Simulation summary

* Fr5Sb2Br12 (space group C2/m): r2SCAN+rVV10 N_5s(EF) of Sb in states/(eV·Sb atom) 0.70, N_5p(EF) of Sb in states/(eV·Sb atom) 0.011, N_4p(EF) of Br in states/(eV·Br atom) 0.41
* CaNiAsH2 (space group P63/mmc): r2SCAN meta-GGA N_3d(EF) of Ca in states/(eV·Ca atom) 0.13, N_3d(EF) of Ni in states/(eV·Ni atom) 0.37, N_4s(EF) of As in states/(eV·As atom) 0.015, N_4p(EF) of As in states/(eV·As atom) 0.39, N_1s(EF) of H in states/(eV·H atom) 0.033
* Sc6CuZn5 (space group Cmmm): r2SCAN meta-GGA N_3d(EF) of Sc in states/(eV·Sc atom) 1.10, N_3d(EF) of Cu in states/(eV·Cu atom) 0.16, N_3d(EF) of Zn in states/(eV·Zn atom) 0.018
* Er3Pd8Sb4 (space group Fm-3m): r2SCAN meta-GGA N_5d(EF) of Er in states/(eV·Er atom) 0.65, N_4d(EF) of Pd in states/(eV·Pd atom) 0.46, N_5s(EF) of Sb in states/(eV·Sb atom) 0.053, N_5p(EF) of Sb in states/(eV·Sb atom) 0.50
* SrRh4In2Ge4 (space group I-42m): r2SCAN meta-GGA N_4d(EF) of Sr in states/(eV·Sr atom) 0.12, N_4d(EF) of Rh in states/(eV·Rh atom) 0.21, N_5s(EF) of In in states/(eV·In atom) 0.017, N_5p(EF) of In in states/(eV·In atom) 0.13, N_4s(EF) of Ge in states/(eV·Ge atom) 0.008, N_4p(EF) of Ge in states/(eV·Ge atom) 0.13
* Y4PdGa (space group C2/c): r2SCAN meta-GGA N_4d(EF) of Y in states/(eV·Y atom) 1.03, N_4d(EF) of Pd in states/(eV·Pd atom) 0.16, N_4s(EF) of Ga in states/(eV·Ga atom) 0.033, N_4p(EF) of Ga in states/(eV·Ga atom) 0.41
* Pt6Cu5Ge (space group Cmmm): r2SCAN meta-GGA N_5d(EF) of Pt in states/(eV·Pt atom) 0.35, N_3d(EF) of Cu in states/(eV·Cu atom) 0.20, N_4s(EF) of Ge in states/(eV·Ge atom) 0.073, N_4p(EF) of Ge in states/(eV·Ge atom) 0.22
* ScHfAu (space group C2/m): r2SCAN meta-GGA N_3d(EF) of Sc in states/(eV·Sc atom) 0.85, N_5d(EF) of Hf in states/(eV·Hf atom) 0.78, N_5d(EF) of Au in states/(eV·Au atom) 0.10
* La2Cu4Ga3Ge (space group P-4m2): r2SCAN meta-GGA N_4p(EF) of Ge in states/(eV·Ge atom) 0.27
* Au3Sb2 (space group P-3m1): r2SCAN meta-GGA N_5d(EF) of Au in states/(eV·Au atom) 0.14, N_5s(EF) of Sb in states/(eV·Sb atom) 0.045, N_5p(EF) of Sb in states/(eV·Sb atom) 0.73
* La3Ni2Rh2As4 (space group P-3m1): r2SCAN meta-GGA N_5d(EF) of La in states/(eV·La atom) 0.45, N_4f(EF) of La in states/(eV·La atom) 0.064, N_3d(EF) of Ni in states/(eV·Ni atom) 0.47, N_4d(EF) of Rh in states/(eV·Rh atom) 0.57, N_4s(EF) of As in states/(eV·As atom) 0.018, N_4p(EF) of As in states/(eV·As atom) 0.26
* LaAg2Al10 (space group Fmmm): r2SCAN meta-GGA N_5d(EF) of La in states/(eV·La atom) 0.53, N_4f(EF) of La in states/(eV·La atom) 0.17, N_4d(EF) of Ag in states/(eV·Ag atom) 0.057, N_3p(EF) of Al in states/(eV·Al atom) 0.23
* Zr4SiTe2 (space group I4/mcm): r2SCAN meta-GGA N_4d(EF) of Zr in states/(eV·Zr atom) 0.92, N_3p(EF) of Si in states/(eV·Si atom) 0.027, N_5s(EF) of Te in states/(eV·Te atom) 0.003, N_5p(EF) of Te in states/(eV·Te atom) 0.10
* Ti3MoAl (space group Cmcm): r2SCAN meta-GGA N_3d(EF) of Ti in states/(eV·Ti atom) 1.09, N_4d(EF) of Mo in states/(eV·Mo atom) 0.54, N_3p(EF) of Al in states/(eV·Al atom) 0.36
* Ni2VGa (space group I4/mmm): r2SCAN meta-GGA N_3d(EF) of Ni in states/(eV·Ni atom) 0.51, N_3d(EF) of V in states/(eV·V atom) 0.89, N_4s(EF) of Ga in states/(eV·Ga atom) 0.009, N_4p(EF) of Ga in states/(eV·Ga atom) 0.15
* NiCo5Te12 (space group C2/m): r2SCAN+rVV10 N_3d(EF) of Ni in states/(eV·Ni atom) 0.17, N_3d(EF) of Co in states/(eV·Co atom) 0.48, N_5s(EF) of Te in states/(eV·Te atom) 0.009, N_5p(EF) of Te in states/(eV·Te atom) 0.35